DFT results

r2SCAN+rVV10 run on Pnma Ca2Ge(001) on Pnma Ca2Si(001) finished: work of separation = 1.68 J/m², shortest distance across = 2.97 Å, interface dipole = 0.0533 eV
r2SCAN+rVV10 run on P63/mmc Cr2AlC(0001) on Pnma Sr2Si(001) finished: shortest distance across = 2.50 Å, interface dipole = 2.42 eV
r2SCAN+rVV10 with HSE06 band edges run on HfS2(0001) [P-3m1] on a ZrO2(101) [P42/nmc] substrate finished: valence offset (film less substrate) = 0.821 eV, conduction offset (film less substrate) = -3.03 eV
r2SCAN+rVV10 with HSE06 band edges run on Ba4As2O(001) [I4/mmm] on a CdSe(110) [F-43m] substrate finished: valence offset (film less substrate) = 1.06 eV, conduction offset (film less substrate) = 0.799 eV
r2SCAN+rVV10 run on Re(10-10) [P63/mmc] grown on InGaP2(001) [P-4m2] [zincblende (100)] finished: shortest distance across = 2.34 Å, interface dipole = 0.514 eV
DFT (r2SCAN) run on D8m pentavanadium trisilicide finished: density = 5.48 g/cm³, energy above competing phases = -74 meV/atom, cohesive energy = 5.29 eV/atom, states at Fermi level = 0.58 per eV per atom; vs observed: density = 5.36 g/cm³ (tetragonal)
r2SCAN+rVV10 with HSE06 band edges run on ZnS(110) [F-43m] on a Cu2GeS3(010) [Cc] substrate finished: valence offset (film less substrate) = -1.48 eV, conduction offset (film less substrate) = 0.695 eV
HSE06 + SOC run on In0.1875Al0.125Ga0.6875As0.9375P0.0625/GaP0.3125As0.6875 interface, strained to GaAs (001) finished: electron barrier from the first layer into the second = 0.204 eV, hole barrier from the first layer into the second = 0.0583 eV, theoretical first layer's gap = 1.29 eV, theoretical second layer's gap = 1.55 eV
r2SCAN+rVV10 run on I41/amd HfSiO4(110) on Pnma Ca2Si(100) finished: work of separation = 0.818 J/m², shortest distance across = 2.25 Å, interface dipole = 1.29 eV
r2SCAN+rVV10 run on CuPN2(101) [I-42d] grown on SrBi2O4(100) [C2/m] finished: work of separation = 0.637 J/m², shortest distance across = 1.92 Å, interface dipole = 1.11 eV
r2SCAN with HSE06 band edges run on NiPt/a-HfO2 (remark: a learned potential made the glass; doubtful) finished: hole barrier = 3.05 eV
r2SCAN+rVV10 with HSE06 band edges run on P2/c InTaO4(010) on Pca21 HfO2(100) finished: valence offset (film less substrate) = -0.128 eV, conduction offset (film less substrate) = -0.809 eV